crystal, space group, theory, remark, result
GeCSi6, Pm, rSCAN, doubtful: it includes the strain energy of another functional's geometry, enthalpy of mixing ΔH_mix from the R3m end members GeSi3 and CSi3 49.22 meV per atom
hafnium zirconium aluminum nitride Hf3Zr3Al2N2, Amm2, GGA-PBE, -, density of electronic states g(E) within roughly 0.4 eV on either side of the Fermi level 0.531 states/eV per atom